Calculated properties

formula, symmetry, system, theory, remark, result
monoclinic ordered CdS0.25Se0.75, Pm, "neutral S self-interstitial (S_i), 32-atom supercell", HSE06, -, theoretical widest gap near the Fermi level 1.151 eV; theoretical gap between filled and empty levels 1.151 eV
Mn3Co, P63/mmc, "(0001) surface, 5.8 Å film", PBEsol, doubtful, work function 5.13 eV
rhombohedral Sc3Rh4Ga, R-3m, "substitutional Al impurity at the Ga site (AlGa), 1 of 4 replaced", PBEsol, -, substitution energy -0.41 eV
rhombohedral platinum disulphide, R-3m, -, rev-vdW-DF2, doubtful, mean electron mass 0.30 electron masses